| Formula | Space group | Case | Method | Remark | Result |
|---|---|---|---|---|---|
| amorphous 4:2:3 indium-gallium-zinc oxide | - | metal with a share of the trapped electrons at an O vacancy holding one H (charge -1; with two electrons trapped on metals) | HSE06 ΔSCF on r²SCAN geometries | not checked against measurements; a learned potential made the glass; most sites may ionize in a larger cell; most sites are probably less stable than at charge +1 | scatter (1σ) of the core-level Zn 2p binding-energy shift (over 5 sites where that is Zn) 0.24 eV |
| Al | Fm-3m | Ag solute atom at the (111) surface, Ag substituting for a surface-layer Al atom at the foot of the close-packed B-type step (triangular microfacet) on unreconstructed vicinal (332), terrace width 13.1 Å, one Ag per 8.5 Å of step | DFT (PBEsol) | - | height above the unrelaxed step edge -2.05 Å; offset from the unrelaxed step edge towards the lower terrace 1.01 Å; shortest Ag-Al distance 2.74 Å |
| amorphous-phase Ru24W36N40 | - | liquid-quenched, without atomic vibrations | LDA + Kubo-Greenwood on PBEsol geometries | the same calculation in r2SCAN missed its lab check on glasses; a learned potential made the glass | residual resistivity 223 μΩ cm |
| CH3CH2I* → CH3CHI* + H* on acac-precovered Ru(0001) (2.5 acac/nm²) | - | 1.59 nm² cell, acac: acetylacetonate | RPBE//rev-vdW-DF2 | the barrier may be too high, as the path starts above the reactants' lowest state; the reactant is unbound in this method, so this means little | activation barrier from the adsorbed reactant 0.76 eV |
| InP | - | Si-H pair (Si(In)–H(i)), charge +1, spin 1/2, about C3v symmetry, nucleus: Si with 1 H at 1.75 Å and 3 P at 2.27 Å, part of the defect, 3.33 Å from the atom with the most spin | r²SCAN on HSE06 geometries | this charge is never the stable one; the isotropic part lacks core polarization | isotropic ²⁹Si hyperfine coupling a -404 MHz; axial ²⁹Si hyperfine coupling b (A∥ = a + 2b) -43.6 MHz |
| a single Ta adatom on bare TaC(100) | - | - | RPBE | the same calculation in r2SCAN+rVV10 missed its lab check on barriers | hopping diffusion barrier in the easiest direction 0.422 eV |
| clean (111) surface of copper | - | Ni atom (in C3NiO3; bonded to 3 C, and to 3 Cu of the surface) of the adsorbed product of the step Ni(CO)4 → Ni(CO)3* + CO*, adsorption density 1.14 nm⁻² | RPBE ΔSCF on r²SCAN+rVV10 geometries | not checked against measurements; the product may have lower forms; less sure for a transition metal in a compound | core-level Ni 2p3/2 binding-energy shift (relative to Ni bonded to 4 C in gaseous Ni(CO)4, after adding the adsorbate-free surface's work function) -2.88 eV |
| β-Ga2O3 | - | Al-Mg pair (Al(Ga)–Mg(Ga)), charge +1, spin 1, on the Ga site with 6 O at a mean 2.00 Å and the Ga site with 6 O at a mean 2.00 Å, about C1 symmetry, nucleus: O with 2 Ga at 1.92 to 2.11 Å and 1 Mg at 2.14 Å, with the most spin | DD-PBE0 on HSE06 geometries | - | isotropic ¹⁷O hyperfine coupling a -27.0 MHz; axial ¹⁷O hyperfine coupling b (A∥ = a + 2b) -65.6 MHz; quadrupole coupling eQVzz/h of ¹⁷O -14.3 MHz; net spin on the atom (in its Voronoi cell) 0.890 electrons |
| gas-phase reaction HfCp2Cl2 + Si(OSiH3)3 → HfCp2Cl + SiCl(OSiH3)3 | - | second reactant: a molecular model of an E′ centre, which is a threefold Si with an unpaired electron; surface modeled: silica | ωB97M-V//ωB97X-D3(BJ) | not checked against measurements; strong spin-orbit coupling is left out | activation enthalpy at 298 K (from separated reactants, doublet path) 8.6 kJ/mol |
| hydroxylated α-Al2O3 substrate, (0001) face, bridging OH site density 15.3 nm⁻² | - | reaction O-AlBr2* + H2O → O-AlBr(OH)* + HBr (co-reactant's ligand exchange; following O-H* + AlBr3 → O-AlBr2* + HBr; the grafted Al is bonded to one O and two OH of the surface), 1.37 nm² surface cell | transition-state theory on RPBE//r²SCAN+rVV10 | r2SCAN+rVV10 missed its lab check on barriers; a lower path may exist; the products lie above the transition state; the saddle may be that of another motion | log10 of the rate of crossing the barrier in s⁻¹ (from the gas at 1 Torr, per free site, 100 °C) 1.6; log10 of the rate of crossing the barrier in s⁻¹ (from the gas at 1 Torr, per free site, 200 °C) 1.9; log10 of the rate of crossing the barrier in s⁻¹ (from the gas at 1 Torr, per free site, 300 °C) 2.1; log10 of the rate of crossing the barrier in s⁻¹ (from the gas at 1 Torr, per free site, 400 °C) 2.3; log10 of the rate constant of crossing the barrier in s⁻¹ (from the adsorbed state, 100 °C) 9.8; log10 of the rate constant of crossing the barrier in s⁻¹ (from the adsorbed state, 200 °C) 10.6 |
| second transition state in the aqueous cleavage of the Hf-O bond of Hf(OH)3-OTi(OH)3 (a cluster model of doped or mixed HfO2) by F⁻ | - | 3 further explicit waters, etchant at 1 mol/L, a path on which the metal first binds the new group; at this point: Hf-O breaks | ωB97M-V/SMD//B3LYP-D4 | - | Hf-O Wiberg bond order (bond to the leaving group) 0.13; intrinsic atomic orbital charge on the central Hf 1.75 e; intrinsic atomic orbital charge on the leaving O -0.80 e |
| reaction Rh(MeCp)(chd)* → Rh(cyclo[CH2CHCHCHCHCH])(MeCp)* + H* on Rh(111) precovered with 7.6 O per nm² | - | 1.57 nm² cell, chd: 1,3-cyclohexadiene | harmonic transition-state theory on r²SCAN+rVV10//rev-vdW-DF2 | the same calculation in rev-vdW-DF2 missed its lab check on clean surfaces' barriers; the layer has a lower arrangement that the search missed; the layer rearranges into a higher form than its reference, and a lower one may exist; the search may have missed a lower arrangement of the layer; any barrier to entering the layer is left out; the slab's lower magnetic state isn't used; may be too fast, as any rise to the separated fragments isn't counted | log10 of the reaction probability per collision from the gas (300 °C, if the layer doesn't block it) 0.0 |
| trimethylchlorosilane adsorbed on clean GaP(110) | - | molecular adsorption, coverage 0.80 nm⁻² | r²SCAN+rVV10 | - | shortest bond from adsorbate Cl to surface Ga 2.62 Å; largest change in Si-Cl bond length on adsorption 0.056 Å |
| amorphous In-Ga-Zn oxide (In:Ga:Zn = 4:1:1) | - | O vacancy holding two H (charge +2) | r2SCAN meta-GGA | not checked against measurements; a learned potential made the glass; with the core hole its sign may differ; some sites aren't minima in HSE06; some sites include a lasting rearrangement of the glass | scatter (1σ) of the initial-state O 1s binding-energy shift (among 7 sites, each averaged over the O other than a hydroxyl's within 4 Å of the defect, relative to the same atoms without it) 0.06 eV |
| amorphous In-Ga-O with In:Ga = 2:1 | - | O atom (bonded to 2 In and 1 Ga at 1.85 to 2.12 Å), quenched sample no. 4, free of defects | r²SCAN with semicore states | such values missed their lab check; a learned potential made the glass | quadrupole coupling C_Q of ¹⁷O 5.59 MHz |
| amorphous In-Ga-Zn oxide (In:Ga:Zn = 1:3:6) | - | O atom (bonded to 2 Ga and 2 Zn at 1.91 to 2.19 Å), defect-free, quenched sample 5 | LAK on r²SCAN geometries | such values missed their lab check; a learned potential made the glass | quadrupole coupling C_Q of ¹⁷O 3.54 MHz |
| interstitial H near the a-La2O3/a-HfO2 interface | - | amorphous HfO2 layer, 5.2 Å away from interface 1, bonded to 1 oxygen when the charge is +1 and to 3 hafnium when it is -1 | TASK | one site in one model; a metastable level in HSE06; the H stays a proton, with its electrons on the stack's own atoms; the same calculation in HSE06 missed its lab check | transition level above valence band of amorphous La2O3 (+1/0) 4.52 eV; transition level above valence band of amorphous La2O3 (0/-1) 0.28 eV |
| Cl-terminated Ge(001)-(2×1) except at the reaction site | - | reaction C2H2(g) → C2H2* (addition to dangling bonds; one C atom bonds to each site) at the two atoms of one dimer (bare Ge and bare Ge), 2.56 nm² surface cell | r²SCAN+rVV10 | - | C-Ge distance at the transition state (a bond that the reaction forms, shorter of two) 2.10 Å; C-Ge distance at the transition state (a bond that the reaction forms, longer of two) 2.98 Å; lower bound on the transition state's imaginary frequency 175 cm-1 |
| monoclinic ZrO2 | P21/c | Cl on O's site next to Sr on Zr's site, charge -2, spin 1/2, on the O site with 3 Zr at a mean 2.09 Å, about C1 symmetry, nucleus: Cl with 2 Zr at 2.45 to 2.49 Å, 2 O at 2.60 to 2.68 Å and 1 Sr at 2.74 Å, part of the defect, 2.49 Å from the atom with the most spin | r²SCAN on HSE06 geometries | the sign means little, as η is near 1 | quadrupole coupling eQVzz/h of ³⁵Cl -12.7 MHz |
| a-HfO2 (6.7 OH/nm²) | - | surface Hf atom (bonded to 6 O, and to Cl of the adsorbate; 3.3 Å below the adsorbate-free surface's top heavy atom) beside intact adsorbed GaCl3, adsorption density 0.84 nm⁻² | PBEsol ΔSCF on r²SCAN+rVV10 geometries | its lab check passed, but had no case like this; one small patch, and a learned potential made the glass; a bond of the surface opens; less sure for a transition metal in a compound | core-level Hf 4f7/2 binding-energy shift (relative to the substrate's own line) 0.28 eV |
| rutile SnO2 | P42/mnm | Sb-Zn pair (Sb(Sn)–Zn(Sn)), charge 0, spin 1/2, about Cs symmetry, nucleus: Sn with 6 O at 1.99 to 2.16 Å, 2.16 Å from the atom with the most spin | DD-PBE0 on HSE06 geometries | the isotropic part lacks core polarization | isotropic ¹¹⁹Sn hyperfine coupling a 116 MHz; axial ¹¹⁹Sn hyperfine coupling b (A∥ = a + 2b) 6.22 MHz |
| gas-phase reaction B(SiCl3)Cl2 → BCl2 + SiCl3 | - | - | a collision-limit estimate on PBE0-D3(BJ) | not checked against measurements | log10 of an upper bound on the high-pressure rate constant in s⁻¹ (200 °C) -19.4; log10 of an upper bound on the high-pressure rate constant in s⁻¹ (300 °C) -12.6; log10 of an upper bound on the high-pressure rate constant in s⁻¹ (400 °C) -7.9 |
| dissociation of adsorbed Al(C2H5)3 into adsorbed Al(C2H5)2 and C2H5 on the Al-terminated Al3Ti(110) surface precovered with 17.1 aluminum atoms per nm² | - | surface cell area 1.4 nm² | r²SCAN+rVV10//rev-vdW-DF2 | the same calculation in rev-vdW-DF2 missed its lab check on clean surfaces' barriers; the surface itself rearranges | activation barrier from the adsorbed reactant 0.32 eV; energy of the transition state relative to the gas-phase reactant -0.62 eV |
| Ta(CH3)2(NH)Cl adsorbed on the nitrogen-terminated (10-11) face of epsilon-phase TaN | - | - | rev-vdW-DF2 | this method missed its lab check; some starts fell apart, so it may be short-lived | formation energy (against Ta(s), CH4(g), HCl(g), NH3(g) and H2(g)) -3.54 eV |